First-principles data

We ran r2SCAN+SOC on a neutral silver antisite on the gold site (site 3 of 4) in SnAg2Au9 [P4/mmm] (24-atom cell, μi = μi(pure element)) and found that its formation energy is -0.10 eV.
When a neutral F vacancy (site 3 of 3) in MgMoF5 [C2/c] (28-atom cell, from the pure elements) is calculated with DFT (PBEsol) (remark: not the ground state), the formation energy is 5.64 eV.
We ran r2SCAN meta-GGA on neutral hydrogen at an interstitial site in InAs [P42/mnm] (In-rich case, periodic cell with 32 atoms) (remark: doubtful) and found that its formation energy is 1.19 eV.
We ran r2SCAN meta-GGA on a neutral selenium-site vacancy (site 2 of 2) in ordered Cd0.5Zn0.5S0.8Se0.2 [Cm] (40-atom cell, μi = μi(pure element)) and found that its formation energy is 3.17 eV.
We ran BEEF-vdW on a neutral nickel-site vacancy (site 2 of 3) in Al5CuNi3Co [P4mm] (40-atom cell, μi = μi(pure element)) (remark: doubtful: it includes the strain energy of another functional's geometry) and found that its formation energy is 1.17 eV.
We ran r2SCAN+D3(BJ) on a neutral tellurium-site vacancy (site 1 of 4) in ordered Hf0.5Zr0.5SeTe [Pm] (24-atom cell, μi = μi(pure element)) and found that its formation energy is 3.36 eV.
When a neutral zinc antisite on the tin site in Sn2ZnBeAs4 [I-42m] (32-atom cell, μi = μi(pure element)) is calculated with DFT (PBEsol), the formation energy is 1.01 eV.
We ran DFT (PBEsol) on a neutral Al-on-Co antisite (site 2 of 3) in NbCoAl [Amm2] (36-atom cell, from the pure elements) and found that its formation energy is 0.43 eV.
We ran rVV10 on a neutral Se vacancy (site 3 of 4) in Hf3Sn2S2Se8 [P-3m1] (45-atom cell, from the pure elements) (remark: doubtful) and found that its formation energy is 3.37 eV.
We ran HSE06 hybrid DFT on a neutral gold-site vacancy in In2AuNa3 [Fd-3m] (24-atom cell, μi = μi(pure element)) (remark: doubtful: it includes the strain energy of another functional's geometry) and found that its formation energy is 1.51 eV.
We ran WC on a neutral silicon-site vacancy (site 1 of 8) in ordered Si0.5Ge0.1875Sn0.3125 [P1] (32-atom cell, μi = μi(pure element)) (remark: doubtful: it includes the strain energy of another functional's geometry) and found that its formation energy is 1.43 eV.
When a neutral zinc-site vacancy (site 2 of 3) in 6H-ZnS [P63mc] (Zn-rich case, periodic cell with 36 atoms) is calculated with DFT (PBEsol) (remark: doubtful), the formation energy is 4.09 eV.
We ran PET-OMAD-S (machine-learned potential) on a neutral native copper interstitial in InHgCuTe3 [Cm] (36-atom cell, μi = μi(pure element)) and found that its formation energy is 0.86 eV.
When a neutral selenium-site vacancy in a sheet of TeSe2 (Se-rich case, periodic cell with 36 atoms) is calculated with HSE06 hybrid DFT (remark: doubtful: it includes the strain energy of another functional's geometry), the formation energy is -0.40 eV.
We ran DFT (PBEsol) on a neutral arsenic antisite on the iron site in FeAsO4 [C2] (24-atom cell, μi = μi(pure element)) and found that its formation energy is 0.86 eV.
When a neutral oxygen-site vacancy (next to 1 Si) in ordered Cd2Ge0.5Si0.5O4 [P2/m] (28-atom cell, μi = μi(pure element)) is calculated with mBEEF (remark: doubtful: it includes the strain energy of another functional's geometry), the formation energy is 4.11 eV.
We ran r2SCAN meta-GGA on a neutral Ir-on-Rh antisite (next to 2 Ir and 10 Rh) in IrRh3 [Pmmm] (32-atom cell, Ir-rich) and found that its formation energy is -0.02 eV.
When a neutral Si interstitial in SrNiSi2 [R3m] (32-atom cell, from the pure elements) is calculated with r2SCAN meta-GGA, the formation energy is 1.67 eV.
We ran DFT-LDA on a neutral H interstitial in Ba2AlTaO6 [Fm-3m] (40-atom cell, from the pure elements) (remark: doubtful: it includes the strain energy of another functional's geometry) and found that its formation energy is 2.25 eV.
We ran r2SCAN meta-GGA on a neutral native vanadium interstitial in VCa2N3 [Cmc21] (36-atom cell, μi = μi(pure element)) and found that its formation energy is 3.22 eV.
We ran r2SCAN+SOC on a neutral zirconium-site vacancy in MoNb2ZrN4 [P3m1] (32-atom cell, μi = μi(pure element)) (remark: doubtful: it includes the strain energy of another functional's geometry) and found that its formation energy is 0.78 eV.
When a neutral bismuth antisite on the scandium site in BiWSc2O8 [Cmmm] (24-atom cell, μi = μi(pure element)) is calculated with r2SCAN meta-GGA, the formation energy is 7.17 eV.
We ran TM on a neutral aluminum-site vacancy (next to 4 As) in Al3In3P2As4 [C222] (24-atom cell, μi = μi(pure element)) (remark: doubtful: it includes the strain energy of another functional's geometry) and found that its formation energy is 3.70 eV.
When a neutral V-on-Al antisite in V2Al [I4/mmm] (27-atom cell, Al-rich) is calculated with vdW-DF-cx (remark: doubtful: it includes the strain energy of another functional's geometry), the formation energy is 0.92 eV.
When a neutral Ge vacancy in Pd6Ge2S [P31m] (27-atom cell, from the pure elements) is calculated with HSE06 hybrid DFT (remark: doubtful: it includes the strain energy of another functional's geometry), the formation energy is 1.60 eV.
We ran PET-MAD-S 1.6 (machine-learned potential) on a neutral tin antisite on the palladium site in Sn4CuPd [Fmmm] (24-atom cell, μi = μi(pure element)) and found that its formation energy is 2.54 eV.
We ran r2SCAN+rVV10 on a neutral Co vacancy in Co2AuSe4 [I41/amd] (28-atom cell, from the pure elements) and found that its formation energy is 2.44 eV.
When a neutral oxygen-site vacancy (site 3 of 3) in ZnSrB2O5 [C2] (27-atom cell, μi = μi(pure element)) is calculated with MACE-MPA-0 (machine-learned potential), the formation energy is 5.55 eV.
When a neutral native selenium interstitial in Hg6SSe5 [Cm] (24-atom cell, μi = μi(pure element)) is calculated with PET-MAD-S 1.6 (machine-learned potential), the formation energy is 0.94 eV.
When a neutral lanthanum antisite on the magnesium site in PtLaMgGe2 [I-4m2] (25-atom cell, μi = μi(pure element)) is calculated with HSE06 hybrid DFT (remark: doubtful: it includes the strain energy of another functional's geometry), the formation energy is 1.19 eV.
When neutral nitrogen at an interstitial site in Pt3IrCa2Si4 [P-4m2] (30-atom cell, μi = μi(pure element)) is calculated with r2SCAN meta-GGA, the formation energy is 0.99 eV.
We ran r2SCAN+rVV10+SOC on a neutral silicon-site vacancy (site 2 of 3) in Pt3TaCa2Si4 [P-4m2] (40-atom cell, μi = μi(pure element)) and found that its formation energy is 1.57 eV.